Computed values

| Crystal | System | Functional | Remark | Result |
|---|---|---|---|---|
| amorphous mixed oxide of indium, gallium and zinc in the atomic proportions 2:3:1 | O atom (neighbours Ga at 1.81 Å (which has 4 O), In at 2.14 Å (5 O), In at 2.17 Å (4 O); 3.38 Å from the defect) at an O vacancy (charge 0; the missing O was bonded to 3 In; nearest metals In at 1.8 Å, In at 2.0 Å, In at 2.5 Å, Zn at 3.4 Å and Ga at 3.5 Å), 1 eV broadening applied, energy calibrant: measured ZnO peak | LAK with a full core hole on r2SCAN geometries | such values missed their lab check; a learned potential made the glass | onset of the O K-edge absorption (where the cross-section reaches 0.25 Mb) 531.40 eV; centroid of the O K-edge absorption (over 528 to 548 eV) 538.94 eV; peak energy of the O K-edge absorption (1st of 3 peaks) 535.6 eV; peak energy of the O K-edge absorption (2nd of 3 peaks) 537.6 eV; peak energy of the O K-edge absorption (3rd of 3 peaks) 545.2 eV |
| amorphous In-Zn oxide (In:Zn = 1:5) | mean spectrum of 8 random O atoms, defect-free, quenched sample 1, 1 eV broadening, energy scale calibrated to ZnO's measured peak | r2SCAN with half a core hole | such values missed their lab check; a learned potential made the glass | onset of the O K-edge absorption (where the cross-section reaches 0.25 Mb) 531.75 eV; centroid of the O K-edge absorption (over 528 to 548 eV) 538.74 eV; peak energy of the O K-edge absorption (the only peak) 536.5 eV |
| non-crystalline In-Ga oxide of metal composition In:Ga = 3:1 | O atom (neighbours Ga at 1.85 Å (which has 5 O), In at 2.05 Å (5 O), In at 2.12 Å (5 O); 2.39 Å from the defect) at an O vacancy (charge +2; the missing O was bonded to 3 In and 1 Ga; nearest metals In at 2.2 Å, Ga at 2.2 Å, In at 2.3 Å, In at 2.5 Å and In at 3.3 Å), 1 eV broadening applied, energy calibrant: measured ZnO peak | r2SCAN with half a core hole | such values missed their lab check; a learned potential made the glass; the structure isn't a minimum in HSE06 | onset of the O K-edge absorption (where the cross-section reaches 0.25 Mb) 531.53 eV; centroid of the O K-edge absorption (over 528 to 548 eV) 539.25 eV; peak energy of the O K-edge absorption (1st of 4 peaks) 533.8 eV; peak energy of the O K-edge absorption (2nd of 4 peaks) 536.9 eV; peak energy of the O K-edge absorption (3rd of 4 peaks) 538.4 eV; peak energy of the O K-edge absorption (4th of 4 peaks) 544.5 eV |
| amorphous mixed oxide of indium, gallium and zinc in the atomic proportions 1:3:2 | O atom (neighbours Zn at 1.92 Å (which has 4 O), Zn at 1.93 Å (4 O), In at 2.05 Å (6 O)), quenched, defect-free, sample ID 6, 1 eV broadening applied, energy calibrant: measured ZnO peak | r2SCAN with half a core hole | such values missed their lab check; a learned potential made the glass | onset of the O K-edge absorption (where the cross-section reaches 0.25 Mb) 531.50 eV; centroid of the O K-edge absorption (over 528 to 548 eV) 538.45 eV; peak energy of the O K-edge absorption (1st of 4 peaks) 534.2 eV; peak energy of the O K-edge absorption (2nd of 4 peaks) 536.5 eV; peak energy of the O K-edge absorption (3rd of 4 peaks) 538.5 eV; peak energy of the O K-edge absorption (4th of 4 peaks) 540.2 eV |
| melt-quenched amorphous InGaZnO$_4$ (quench rate 270 K/ps) | O atom (neighbours Zn at 1.93 Å (which has 4 O), In at 2.06 Å (5 O), In at 2.13 Å (6 O)), quenched, defect-free, sample ID 6, 1 eV broadening applied, energy calibrant: measured ZnO peak | r2SCAN with a full core hole | such values missed their lab check; a learned potential made the glass | onset of the O K-edge absorption (where the cross-section reaches 0.25 Mb) 531.10 eV; centroid of the O K-edge absorption (over 528 to 548 eV) 538.50 eV; peak energy of the O K-edge absorption (1st of 2 peaks) 533.5 eV; peak energy of the O K-edge absorption (2nd of 2 peaks) 538.3 eV |
| non-crystalline In-Ga oxide of metal composition In:Ga = 1:1 | O atom (neighbours Ga at 1.84 Å (which has 4 O), In at 2.09 Å (5 O), Ga at 2.19 Å (5 O)), quenched, defect-free, sample ID 8, 1 eV broadening applied, energy calibrant: measured ZnO peak | r2SCAN with a full core hole | such values missed their lab check; a learned potential made the glass | onset of the O K-edge absorption (where the cross-section reaches 0.25 Mb) 531.43 eV; centroid of the O K-edge absorption (over 528 to 548 eV) 538.75 eV; peak energy of the O K-edge absorption (1st of 5 peaks) 533.8 eV; peak energy of the O K-edge absorption (2nd of 5 peaks) 535.8 eV; peak energy of the O K-edge absorption (3rd of 5 peaks) 538.0 eV; peak energy of the O K-edge absorption (4th of 5 peaks) 540.4 eV |
| amorphous In-Ga-Zn oxide (In:Ga:Zn = 3:2:1) | O atom (neighbours Ga at 1.87 Å (which has 5 O), In at 2.11 Å (6 O), In at 2.12 Å (6 O)), defect-free, quenched sample 7, 1 eV broadening, energy scale calibrated to ZnO's measured peak | r2SCAN with a full core hole | such values missed their lab check; a learned potential made the glass | onset of the O K-edge absorption (where the cross-section reaches 0.25 Mb) 531.93 eV; centroid of the O K-edge absorption (over 528 to 548 eV) 538.44 eV; peak energy of the O K-edge absorption (1st of 2 peaks) 534.3 eV; peak energy of the O K-edge absorption (2nd of 2 peaks) 538.3 eV |
| non-crystalline Ga-Zn oxide of metal composition Ga:Zn = 1:1 | O atom (of those within 4 Å) whose 1s level changes most at an O vacancy (charge +2) | r2SCAN with half a core hole | such values missed their lab check; a learned potential made the glass; most sites include a lasting rearrangement of the glass | onset of the O K-edge absorption (where the cross-section reaches 0.25 Mb, with 1 eV broadening, calibrated to ZnO's measured peak, mean over the 5 sites where it's bonded to 3 Ga) 532.60 eV; onset of the O K-edge absorption (where the cross-section reaches 0.25 Mb, with 1 eV broadening, calibrated to ZnO's measured peak, mean over the 5 sites where it's bonded to 3 Ga and 1 Zn) 533.23 eV; onset of the O K-edge absorption (where the cross-section reaches 0.25 Mb, with 1 eV broadening, calibrated to ZnO's measured peak, mean over the 7 sites where it's bonded to 1 Ga and 2 Zn) 531.99 eV; centroid of the O K-edge absorption (over 528 to 548 eV, with 1 eV broadening, calibrated to ZnO's measured peak, mean over 36 sites) 539.02 eV; centroid of the O K-edge absorption (over 528 to 548 eV, with 1 eV broadening, calibrated to ZnO's measured peak, lowest of 36 sites) 538.70 eV; centroid of the O K-edge absorption (over 528 to 548 eV, with 1 eV broadening, calibrated to ZnO's measured peak, highest of 36 sites) 539.46 eV |
| amorphous In-Ga oxide (In:Ga = 2:1) | O atom (neighbours Ga at 1.88 Å (which has 4 O), In at 2.27 Å (5 O), In at 2.28 Å (6 O), In at 2.30 Å (6 O)), defect-free, quenched sample 5, 1 eV broadening, energy scale calibrated to ZnO's measured peak | LAK with a full core hole on r2SCAN geometries | such values missed their lab check; a learned potential made the glass | onset of the O K-edge absorption (where the cross-section reaches 0.25 Mb) 532.18 eV; centroid of the O K-edge absorption (over 528 to 548 eV) 538.15 eV; peak energy of the O K-edge absorption (1st of 2 peaks) 533.8 eV; peak energy of the O K-edge absorption (2nd of 2 peaks) 538.2 eV |
| non-crystalline Ga-Zn oxide of metal composition Ga:Zn = 1:2 | O atom (neighbours Ga at 1.84 Å (which has 4 O), Zn at 1.91 Å (3 O), Zn at 1.92 Å (4 O); 3.41 Å from the defect) at an O vacancy (charge +2; the missing O was bonded to 1 Ga and 3 Zn; nearest metals Zn at 2.3 Å, Zn at 2.8 Å, Zn at 3.3 Å, Zn at 3.3 Å and Zn at 3.6 Å), 1 eV broadening applied, energy calibrant: measured ZnO peak | r2SCAN with a full core hole | such values missed their lab check; a learned potential made the glass; includes a lasting rearrangement of the glass | onset of the O K-edge absorption (where the cross-section reaches 0.25 Mb) 532.29 eV; centroid of the O K-edge absorption (over 528 to 548 eV) 538.83 eV; peak energy of the O K-edge absorption (1st of 4 peaks) 534.3 eV; peak energy of the O K-edge absorption (2nd of 4 peaks) 538.3 eV; peak energy of the O K-edge absorption (3rd of 4 peaks) 543.6 eV; peak energy of the O K-edge absorption (4th of 4 peaks) 547.0 eV |
| non-crystalline Ga-Zn oxide of metal composition Ga:Zn = 1:5 | O atom (neighbours Ga at 1.83 Å (which has 4 O), Zn at 2.04 Å (4 O), Zn at 2.08 Å (4 O), Zn at 2.23 Å (5 O); 3.88 Å from the defect) at an O vacancy (charge +2; the missing O was bonded to 4 Zn; nearest metals Zn at 1.6 Å, Zn at 1.9 Å, Zn at 2.2 Å, Zn at 2.5 Å and Zn at 3.1 Å), 1 eV broadening applied, energy calibrant: measured ZnO peak | r2SCAN with a full core hole | such values missed their lab check; a learned potential made the glass; includes a lasting rearrangement of the glass | onset of the O K-edge absorption (where the cross-section reaches 0.25 Mb) 532.05 eV; centroid of the O K-edge absorption (over 528 to 548 eV) 538.50 eV; peak energy of the O K-edge absorption (1st of 2 peaks) 534.1 eV; peak energy of the O K-edge absorption (2nd of 2 peaks) 541.5 eV |
| amorphous mixed oxide of indium, gallium and zinc in the atomic proportions 3:1:2 | O atom (neighbours Ga at 1.84 Å (which has 4 O), Zn at 2.00 Å (4 O), In at 2.25 Å (6 O)), quenched, defect-free, sample ID 5, 1 eV broadening applied, energy calibrant: measured ZnO peak | LAK with a full core hole on r2SCAN geometries | such values missed their lab check; a learned potential made the glass | onset of the O K-edge absorption (where the cross-section reaches 0.25 Mb) 531.85 eV; centroid of the O K-edge absorption (over 528 to 548 eV) 538.28 eV; peak energy of the O K-edge absorption (1st of 2 peaks) 533.9 eV; peak energy of the O K-edge absorption (2nd of 2 peaks) 541.4 eV |
| non-crystalline In-Ga oxide of metal composition In:Ga = 1:2 | O atom (neighbours Ga at 1.88 Å (which has 5 O), Ga at 2.02 Å (6 O), In at 2.17 Å (6 O), In at 2.33 Å (6 O); 2.68 Å from the defect) at an O vacancy (charge +2; the missing O was bonded to 1 In and 2 Ga; nearest metals Ga at 2.1 Å, In at 2.1 Å, Ga at 2.2 Å, Ga at 2.6 Å and Ga at 3.4 Å), 1 eV broadening applied, energy calibrant: measured ZnO peak | r2SCAN with a full core hole | such values missed their lab check; a learned potential made the glass; includes a lasting rearrangement of the glass | onset of the O K-edge absorption (where the cross-section reaches 0.25 Mb) 532.23 eV; centroid of the O K-edge absorption (over 528 to 548 eV) 538.76 eV; peak energy of the O K-edge absorption (1st of 3 peaks) 534.9 eV; peak energy of the O K-edge absorption (2nd of 3 peaks) 539.8 eV; peak energy of the O K-edge absorption (3rd of 3 peaks) 541.6 eV |